Calculated properties

r2SCAN meta-GGA gives an In atom (bonded to 5 O; 2.87 Å from the defect) at an O vacancy (charge +2; the missing O was bonded to 1 In, 1 Ga and 1 Zn; nearest metals Ga at 1.7 Å, Zn at 2.4 Å, In at 2.9 Å, Zn at 3.1 Å and In at 3.6 Å) in amorphous InGaZnO4 (cooled at 270 K/ps) (remark: such values missed their lab check, which had only other elements; a learned potential made the glass; the structure isn't a minimum in HSE06) a ¹¹⁵In quadrupole coupling C_Q (eQV_zz/h) of 305 MHz and an EFG asymmetry parameter η of 0.48.

r2SCAN meta-GGA gives an In atom (bonded to 5 O; 3.24 Å from the defect) at interstitial H (charge +1; as a hydroxyl; nearest metals In at 2.6 Å, In at 2.7 Å, In at 2.8 Å, In at 2.9 Å and In at 3.1 Å) in non-crystalline In₂O₃ (remark: such values missed their lab check, which had only other elements; a learned potential made the glass) a ¹¹⁵In quadrupole coupling C_Q (eQV_zz/h) of -207 MHz and an EFG asymmetry parameter η of 0.50.

HSE06 on r2SCAN geometries gives an In atom (bonded to 5 O; to 6 O without the defect; 2.28 Å from the defect) at an O vacancy (charge +2; the missing O was bonded to 4 In; nearest metals In at 2.3 Å, In at 2.3 Å, In at 2.5 Å, In at 2.6 Å and Ga at 3.7 Å) in amorphous In-Ga-Zn oxide (In:Ga:Zn = 4:1:1) (remark: such values missed their lab check, which had only other elements; a learned potential made the glass) a ¹¹⁵In quadrupole coupling C_Q (eQV_zz/h) of 186 MHz.

r2SCAN meta-GGA predicts that an In atom (bonded to 6 O at 2.07 to 2.41 Å) in a-InGaZnO (In:Ga:Zn = 3:1:2) (defect-free, quenched sample 4) (remark: such values missed their lab check, which had only other elements; a learned potential made the glass) has a ¹¹⁵In quadrupole coupling C_Q (eQV_zz/h) of 210 MHz and an EFG asymmetry parameter η of 0.68.

LAK on r2SCAN geometries predicts that an In atom (bonded to 5 O; 2.44 Å from the defect) at interstitial H (charge -1; as a hydroxyl; nearest metals In at 2.4 Å, In at 2.5 Å, In at 2.5 Å, In at 2.6 Å and In at 3.1 Å) in a-InGaZnO (In:Ga:Zn = 10:1:1) (remark: such values missed their lab check, which had only other elements; a learned potential made the glass; it may ionize in a larger cell; metals trap two of the electrons, and in HSE06 such forms are almost never as stable as charge +1; includes a lasting rearrangement of the glass) has a ¹¹⁵In quadrupole coupling C_Q (eQV_zz/h) of 227 MHz.

LAK on r2SCAN geometries predicts that an In atom (bonded to 6 O; 3.46 Å from the defect) at an O vacancy holding one H (charge -1; as H on metal; the missing O was bonded to 3 In and 1 Ga; nearest metals Ga at 1.7 Å, In at 2.4 Å, In at 2.6 Å, In at 2.9 Å and In at 3.4 Å) in amorphous In-Ga-Zn oxide (In:Ga:Zn = 3:1:1) (remark: such values missed their lab check, which had only other elements; a learned potential made the glass; it may ionize in a larger cell; metals trap two of the electrons, and in HSE06 such forms are almost never as stable as charge +1; includes a lasting rearrangement of the glass) has a ¹¹⁵In quadrupole coupling C_Q (eQV_zz/h) of 188 MHz.

r2SCAN meta-GGA gives an In atom (with a share of the trapped electrons; neighbours O at 2.08, 2.13 and 2.26 Å; nearest metal Ga at 2.59 Å; 3.59 Å from the defect) at interstitial H (charge -1; as a hydroxyl; nearest metals In at 2.6 Å, In at 2.7 Å, Ga at 2.9 Å, Ga at 3.0 Å and Ga at 3.2 Å) in non-crystalline In-Ga oxide of metal composition In:Ga = 1:2 (remark: such values missed their lab check, which had only other elements; a learned potential made the glass; metals trap two of the electrons, and in HSE06 such forms are almost never as stable as charge +1; includes a lasting rearrangement of the glass) a ¹¹⁵In quadrupole coupling C_Q (eQV_zz/h) of -424 MHz and an EFG asymmetry parameter η of 0.39.

r2SCAN meta-GGA gives an In atom (bonded to 5 O and 1 H; to 6 O without the defect; 2.00 Å from the defect) at an O vacancy holding one H (charge +1; as H on metal; the missing O was bonded to 2 In and 2 Zn; nearest metals In at 2.0 Å, Zn at 2.2 Å, In at 2.3 Å, Zn at 2.6 Å and In at 3.4 Å) in a-InGaZnO (In:Ga:Zn = 4:2:3) (remark: such values missed their lab check, which had only other elements; a learned potential made the glass) a ¹¹⁵In quadrupole coupling C_Q (eQV_zz/h) of 144 MHz and an EFG asymmetry parameter η of 0.56.